Q: What does r2SCAN give for Lu2RhIr in P4/mmm?
A: The volumetric mass density is 14.45 g/cc, the cohesive energy per atom is 6.33 eV atom⁻¹ and the DOS at E_F is 0.372 per eV per atom.

Q: What does r2SCAN give for AuAlTe2 in I-42d?
A: The volumetric mass density is 6.63 g/cc, the energy above the lowest-energy combination of other phases is 43 meV/atom and the cohesive energy per atom is 3.23 eV atom⁻¹.

Q: What does r2SCAN give for Ca3Sc4Al5 in P4/mmm?
A: The volumetric mass density is 2.56 g/cc, the cohesive energy per atom is 3.70 eV atom⁻¹ and the DOS at E_F is 0.443 per eV per atom.

Q: What does r²SCAN+rVV10 give for K2TiBr6 in Fm-3m?
A: The volumetric mass density is 3.71 g/cc, the energy above the lowest-energy combination of other phases is 7 meV/atom and the cohesive energy per atom is 3.40 eV atom⁻¹.

Q: What does r²SCAN+rVV10 give for Li2CeP2 in P-3m1?
A: The V/N is 19.7 Å³/atom.

Q: What does r²SCAN+rVV10 give for Pb2Ge10Te11I2 in Cm?
A: The calculated electronic band gap is 0.58 eV.

Q: What does PBEsol with the coupling to phonons give for CsIrPtAs2 in I-4m2?
A: The Sommerfeld coefficient is 13.73 mJ/(mol K²).

Task: estimate the r2SCAN result for RbH2AsO4 in Fdd2.
Answer: magnetic moment 0.00 Bohr magnetons per atom

Q: What does PBEsol, at 300 K with vibrations give for NaHfZr2N4 in Cmmm?
A: The finite-temperature volume V at 300 K (DFT-PBEsol, vibrations included) is 11.95 Å³/atom.

Q: What does r²SCAN+D4 give for GeNF in Pca21?
A: The V/N is 12.6 Å³/atom.

Task: estimate the r²SCAN, for one domain at 0 K result for CdHSI in Pmn21.
Answer: unsigned longitudinal piezoelectric modulus d in the c direction 27.8 pC/N

Q: What does a fit to the RPA's screening (on r²SCAN's bands) give for BiBr3 in C2/m?
A: The reciprocal screening length is 1.13 Å⁻¹.

Q: What does r2SCAN give for Ba5Zr2O9 in P2/c (temperature: 300)?
A: The maximum directional lattice thermal conductivity at 300 K from the Boltzmann transport equation with r2SCAN is 1.72 W m-1 K-1, the isotope-pure κ_ph at T = 300 K, averaged over directions (BTE, r2SCAN) is 1.34 W m-1 K-1, the four-phonon contribution to the total scattering rate of heat-carrying phonons at 300 K (BTE, r2SCAN) is 11 % and the mean free path above which phonons carry half of the heat at 300 K (Boltzmann transport, r²SCAN) is 5.2 nm.

Q: What does r2SCAN give for ScMg2Zr2 in I4/mmm?
A: The magnetic moment is 0.00 Bohr magnetons per atom.

Task: estimate the time-dependent LDA result for IrPtB in Fddd.
Answer: position of the main maximum of −Im(1/ε) in TD-DFT 30.2 eV

Q: What does r²SCAN+rVV10 give for AgV2O6 in P-1?
A: The calculated E_g (direct) is 0.60 eV.